Calculated properties

| crystal | symmetry | method | remark | mixing energy relative to Sn2Ge3SiN8 and Hf2Ge3SiN8 in the Pm structure [meV/atom] |
|---|---|---|---|---|
| monoclinic HfSnGe3SiN8 | Pm, #6 | PW91 | doubtful: it includes the strain energy of another functional's geometry | 1.678 |